crystal, symmetry, case, theory, remark, result
trigonal ordered Ge₀.₈₇₅Si₀.₁₂₅, P3m1, "substitutional bismuth impurity at the silicon site, substitution level 1/4", DFT-PBEsol, -, calculated HOMO-LUMO energy gap ΔE_HL 0.000 eV
monoclinic ordered GaAs₀.₂₅P₀.₂₅Sb₀.₅, Pm, -, DFT-PBE, -, calculated HOMO-LUMO energy gap ΔE_HL 0.021 eV
Cd2Zn2S3Te, P3m1, -, PBE+D3(BJ), -, calculated HOMO-LUMO energy gap ΔE_HL 0.000 eV
La2Sb2TeS, P4/nmm, "Se substituting for S, 1 in 4", PBE+D3, -, calculated HOMO-LUMO energy gap ΔE_HL 0.038 eV
monoclinic ordered Sn₀.₅Ge₁.₅SiN₄, Pm, "substitutional carbon impurity at the nitrogen site (site 7 of 8), substitution level 1/16", HSE06@PBE, -, calculated HOMO-LUMO energy gap ΔE_HL 1.886 eV; total spin magnetic moment of the cell 1 μB; highest spin magnetic moment among all atomic sites 0.237 μB
GeSiN2O, Cm, "C substituting for N (next to 2 Ge and 1 Si), 1 in 12", HSE06@PBE, -, calculated HOMO-LUMO energy gap ΔE_HL 2.727 eV; total spin magnetic moment of the cell 1 μB; highest spin magnetic moment among all atomic sites 0.256 μB
hexagonal MoSSe, P6̄m2, "substitutional phosphorus impurity at the sulfur site, 25% P-doped", optB88-vdW, -, calculated HOMO-LUMO energy gap ΔE_HL 0.000 eV
trigonal ordered SnS₁.₇₅Se₀.₂₅, P3m1, "substitutional arsenic impurity at the sulfur site (site 3 of 7), substitution level 1/21", rev-vdW-DF2, -, calculated HOMO-LUMO energy gap ΔE_HL 0.000 eV
WS₂, -, "neutral sulfur antisite on the tungsten site in a sheet, periodic cell with 36 atoms", DFT-HSE06, -, calculated HOMO-LUMO energy gap ΔE_HL 0.869 eV
Ge, -, "substitutional gallium, substitution level 1/32", DFT-r2SCAN, -, calculated HOMO-LUMO energy gap ΔE_HL 0.000 eV
trigonal SnSi₂CGe₂, P3m1, with -2% equibiaxial strain parallel to (0001) in the ordered crystal's frame, vdW-DF-C09, -, calculated HOMO-LUMO energy gap ΔE_HL 0.000 eV
SnSiGe2, I-42d, "neutral Si vacancy, under -3% of biaxial strain in the (001) plane, 32-atom cell", DFT-PBEsol, -, calculated HOMO-LUMO energy gap ΔE_HL 0.000 eV
SnSi3Ge4, Amm2, "Bi substituting for Ge (next to 4 Si), under -2.4% of biaxial strain in the (010) plane ({110} on the underlying cubic axes), 25% Bi", revTPSS, -, calculated HOMO-LUMO energy gap ΔE_HL 0.000 eV
CuAu-I ordered In₀.₅Ga₀.₅As, P4̄m2, at a (001) biaxial strain of +1.5%, DFT-r2SCAN, -, calculated HOMO-LUMO energy gap ΔE_HL 0.000 eV
trigonal In₂Ga₄As₅Sb, P3m1, -, DFT-PBE, -, calculated HOMO-LUMO energy gap ΔE_HL 0.000 eV
triclinic Ti₂NbVO₈, P1, "substitutional lead impurity at the titanium site (site 2 of 2), substitution level 1/6", DFT-HSE06, -, calculated HOMO-LUMO energy gap ΔE_HL 1.446 eV; total spin magnetic moment of the cell 4 μB; highest spin magnetic moment among all atomic sites 1.294 μB
monoclinic ordered AlAs₀.₂₅Sb₀.₅P₀.₂₅, Pm, "neutral phosphorus vacancy defect, periodic cell with 32 atoms", DFT-r2SCAN, -, calculated HOMO-LUMO energy gap ΔE_HL 0.000 eV
In4P2AsSb, R3m, -, DFT-HSE06, -, calculated HOMO-LUMO energy gap ΔE_HL 0.024 eV
rhombohedral ordered In₀.₂₅Ga₀.₇₅As, R3m, -, DFT-PBEsol, -, calculated HOMO-LUMO energy gap ΔE_HL 0.000 eV
WMoSTe3, P3m1, -, rVV10, -, calculated HOMO-LUMO energy gap ΔE_HL 0.139 eV
Bi5SbTe6, P3m1, "neutral Te vacancy (site 3 of 6), 36-atom cell", RPBE+D3, -, calculated HOMO-LUMO energy gap ΔE_HL 0.000 eV
tetragonal ordered Ge₀.₅Si₂.₅N₄, I4̄, "substitutional carbon impurity at the nitrogen site (next to 1 Ge and 2 Si), substitution level 1/16", HSE06@PBE, -, calculated HOMO-LUMO energy gap ΔE_HL 2.274 eV; total spin magnetic moment of the cell 1 μB; highest spin magnetic moment among all atomic sites 0.229 μB
rhombohedral ordered In₀.₅Ga₀.₅P₀.₅As₀.₅, R3m, -, revTPSS, -, calculated HOMO-LUMO energy gap ΔE_HL 0.186 eV
trigonal SnSi₅, P3m1, "substitutional cobalt impurity at the silicon site (site 3 of 5), substitution level 1/20", r2SCAN+rVV10, -, calculated HOMO-LUMO energy gap ΔE_HL 0.000 eV
InAs, -, "neutral indium vacancy defect, periodic cell with 32 atoms", DFT-PBE, -, calculated HOMO-LUMO energy gap ΔE_HL 0.000 eV
In2AlP3, P3m1, "neutral P vacancy (next to 3 Al and 1 In), 24-atom cell", DFT-PBE, "doubtful: the moment doesn't fit the electron count, so bands are partly filled on this k-mesh", calculated HOMO-LUMO energy gap ΔE_HL 0.000 eV
monoclinic In₆P₅Sb, Pm, "substitutional lead impurity at the indium site (site 6 of 6), substitution level 1/12", PBEsol+D3, -, calculated HOMO-LUMO energy gap ΔE_HL 0.000 eV
2H-MoTe₂, -, "neutral molybdenum vacancy defect, (0001)-oriented, in-plane biaxial strain of +1%, supercell size 24 atoms", HSEsol, -, calculated HOMO-LUMO energy gap ΔE_HL 0.025 eV
lithium niobite (LiNbO₂), -, "neutral niobium vacancy defect, periodic cell with 32 atoms", DFT-r2SCAN, "doubtful: the moment doesn't fit the electron count, so bands are partly filled on this k-mesh", calculated HOMO-LUMO energy gap ΔE_HL 0.000 eV
monoclinic ordered W₀.₂₅Mo₀.₇₅O₃, Pm, "substitutional phosphorus impurity at the oxygen site (site 4 of 12), 2.08% P-doped", HSE06@PBE, -, calculated HOMO-LUMO energy gap ΔE_HL 1.233 eV; total spin magnetic moment of the cell 1 μB; highest spin magnetic moment among all atomic sites 0.236 μB
cubic V₆PtSi, Pm3̄, "neutral vanadium antisite on the silicon site, periodic cell with 32 atoms", DFT-PBE, "doubtful: the moment doesn't fit the electron count, so bands are partly filled on this k-mesh", calculated HOMO-LUMO energy gap ΔE_HL 0.000 eV
Ga5BAs6, Pmm2, "neutral Ga vacancy (site 1 of 3), 24-atom cell", DFT-PBEsol, -, calculated HOMO-LUMO energy gap ΔE_HL 0.000 eV